Task: estimate the PET-OMAD-S (machine-learned potential) result for HfZrTi2Mo2N6 (Pm) (+2% biaxial strain in the (001) plane).
Answer: energy relative to the unstrained cell 9.029 meV/atom and mean in-plane stress, positive in tension 6.899 GPa

Task: estimate the MACE-MPA-0 (machine-learned potential) result for Sn3Si2Ge5 (R3m) (+1.6% uniaxial strain along [0001], other dimensions held).
Answer: energy relative to the unstrained cell 2.037 meV/atom and uniaxial stress, positive in tension 1.536 GPa

Task: estimate the PET-OMAD-S (machine-learned potential) result for w-BN (+0.75% biaxial strain in the (0001) plane).
Answer: energy relative to the unstrained cell 2.112 meV/atom and mean in-plane stress, positive in tension 7.553 GPa

Task: estimate the PET-OMAD-S (machine-learned potential) result for Sc7InN8 (scandium indium nitride) (C2/m) (+2.25% uniaxial strain along [010]).
Answer: energy relative to the unstrained cell 5.451 meV/atom and uniaxial stress, positive in tension 6.575 GPa

Task: estimate the CHGNet 0.3.0 (machine-learned potential) result for a 2D form of VMoSeTe3 (+1.2% biaxial strain in its plane).
Answer: energy relative to the unstrained cell 1.661 meV/atom and mean in-plane stress, positive in tension 0.546 N/m

Q: What does PET-OMAD-S (machine-learned potential) give for Sn3Ge3Si4 (Imm2) (+3.6% biaxial strain in the (100) plane, other dimensions held)?
A: The energy relative to the unstrained cell is 27.20 meV/atom and the mean in-plane stress, positive in tension is 4.537 GPa.

Q: What does MACE-MPA-0 (machine-learned potential) give for MnFe2 intermetallic (P-3m1) (-0.75% biaxial strain in the (0001) plane)?
A: The energy relative to the unstrained cell is 1.280 meV/atom and the mean in-plane stress, positive in tension is -2.509 GPa.

Q: What does rigid-ion Morse (force field) give for wurtzite MgO (+2.4% uniaxial strain along [0001], other dimensions held)?
A: The energy relative to the unstrained cell is 2.474 meV/atom and the uniaxial stress, positive in tension is 2.808 GPa.

Task: estimate the SCAN result for Mg4SSeTe2 (P-42m) (+0.5% biaxial strain in the (001) plane).
Answer: energy relative to the unstrained cell 0.126 meV/atom and mean in-plane stress, positive in tension 0.232 GPa

Q: What does SevenNet-l3i5 (machine-learned potential) give for Ba2CoMoO6 (barium cobalt molybdenum oxide) (Fm-3m) (-1% biaxial strain in the (001) plane)?
A: The energy relative to the unstrained cell is -0.584 meV/atom and the mean in-plane stress, positive in tension is 0.123 GPa.

Q: What does PBEsol give for InGaO3 (indium gallium oxide) (Cm) (+0.75% uniaxial strain along [010])?
A: The energy relative to the unstrained cell is 0.315 meV/atom and the uniaxial stress, positive in tension is 1.301 GPa.

Task: estimate the r2SCAN+D3(BJ)-ATM result for rock-salt ZnO (Fm-3m) (-1% biaxial strain in the (001) plane).
Answer: energy relative to the unstrained cell 1.538 meV/atom and mean in-plane stress, positive in tension -2.613 GPa

Q: What does AM05 give for a 2D form of InS (indium sulfide) (+2.4% uniaxial strain along a shortest lattice vector, other dimensions held)?
A: The energy relative to the unstrained cell is 1.722 meV/atom and the uniaxial stress, positive in tension is 1.381 N/m.

Task: estimate the PBEsol result for α-PbO2-type SnO2 (Pbcn) (+1% biaxial strain in the (010) plane).
Answer: energy relative to the unstrained cell 2.034 meV/atom and mean in-plane stress, positive in tension 2.985 GPa

Task: estimate the PET-OMat-S+D3(BJ) (machine-learned potential) result for AlBNP (P-6m2) (+1.5% biaxial strain in the (0001) plane, other dimensions held).
Answer: energy relative to the unstrained cell 11.36 meV/atom and mean in-plane stress, positive in tension 8.306 GPa

Q: What does SevenNet-0 (machine-learned potential) give for WTiO4 (Cmmm) (-4.5% biaxial strain in the (100) plane, other dimensions held) (remark: doubtful: it relaxed to a cell whose proportions differ from the given one's by over 8%)?
A: The energy relative to the unstrained cell is 86.85 meV/atom and the mean in-plane stress, positive in tension is -29.81 GPa.

Task: estimate the PBEsol result for ThCr2Si2-type BaCu2S2 (-1% uniaxial strain along [100]).
Answer: energy relative to the unstrained cell 0.764 meV/atom and uniaxial stress, positive in tension -1.248 GPa

Q: What does CHGNet 0.3.0 (machine-learned potential) give for WMo intermetallic (Cmmm) (+0.8% biaxial strain in the (100) plane)?
A: The energy relative to the unstrained cell is 1.855 meV/atom and the mean in-plane stress, positive in tension is 2.215 GPa.

Task: estimate the PET-OMAD-S+D3(BJ) (machine-learned potential) result for GaAlO3 (gallium aluminum oxide) (R32) (+2.4% uniaxial strain along [0001]).
Answer: energy relative to the unstrained cell 5.088 meV/atom and uniaxial stress, positive in tension 7.583 GPa

Task: estimate the PBEsol result for BaSrHf2O6 (barium strontium hafnium oxide) (P4/mmm) (+1.6% biaxial strain in the (110) plane, other dimensions held).
Answer: energy relative to the unstrained cell 8.477 meV/atom and mean in-plane stress, positive in tension 6.139 GPa

Q: What does PET-MAD-S 1.6 (machine-learned potential) give for Al2AsPO8 (I-4) (+2.4% biaxial strain in the (001) plane)?
A: The energy relative to the unstrained cell is 2.127 meV/atom and the mean in-plane stress, positive in tension is 1.037 GPa.

Q: What does EAM (force field) give for Au3Cu2Ag3 intermetallic (P-4m2) (+3% biaxial strain in the (001) plane, other dimensions held)?
A: The energy relative to the unstrained cell is 23.56 meV/atom and the mean in-plane stress, positive in tension is 7.301 GPa.

Task: estimate the SevenNet-l3i5 (machine-learned potential) result for Hf4SO7 (P1) (-1% uniaxial strain along [010]).
Answer: energy relative to the unstrained cell 0.645 meV/atom and uniaxial stress, positive in tension -1.667 GPa

Task: estimate the rigid-ion Morse (force field) result for BaSrTi2O6 (barium strontium titanium oxide) (Fm-3m) (+3.38% shear strain between [001] and [110]).
Answer: energy relative to the unstrained cell 5.704 meV/atom and shear stress 4.340 GPa

Task: estimate the r2SCAN+SOC result for In2AlAsSb2 (Pm) (+1% biaxial strain in the (010) plane).
Answer: energy relative to the unstrained cell 1.994 meV/atom and mean in-plane stress, positive in tension 1.007 GPa

Q: What does PET-MAD-S 1.6 (machine-learned potential) give for Be2Mn intermetallic (P63/mmc) (+1.6% biaxial strain in the (0001) plane)?
A: The energy relative to the unstrained cell is 4.992 meV/atom and the mean in-plane stress, positive in tension is 5.912 GPa.

Q: What does LDA give for HfPtS2Se2 (Pm) (+1.5% shear strain between [010] and [100])?
A: The energy relative to the unstrained cell is 0.197 meV/atom and the shear stress is 0.209 GPa.

Q: What does rev-vdW-DF2 give for Mo2SeTe3 (P-6m2) (-2% biaxial strain in the (0001) plane) (remark: doubtful)?
A: The energy relative to the unstrained cell is 10.56 meV/atom.

Q: What does PBE+D2 give for alpha-MgCl2 (R-3m) (+2.4% biaxial strain in the (0001) plane, other dimensions held)?
A: The energy relative to the unstrained cell is 6.600 meV/atom and the mean in-plane stress, positive in tension is 1.824 GPa.

Q: What does MACE-MPA-0 (machine-learned potential) give for Ni6AuCu2Sn3 intermetallic (P-3m1) (+2% biaxial strain in the (0001) plane)?
A: The energy relative to the unstrained cell is 9.199 meV/atom and the mean in-plane stress, positive in tension is 5.176 GPa.

Q: What does r²SCAN give for Cs2PtCl6 (Fm-3m) (+1.5% uniaxial strain along [001])?
A: The energy relative to the unstrained cell is 0.312 meV/atom and the uniaxial stress, positive in tension is 0.219 GPa.

Task: estimate the r²SCAN result for thiospinel CuTi2S4 (Fd-3m) (+2% biaxial strain in the (001) plane).
Answer: energy relative to the unstrained cell 5.836 meV/atom and mean in-plane stress, positive in tension 2.665 GPa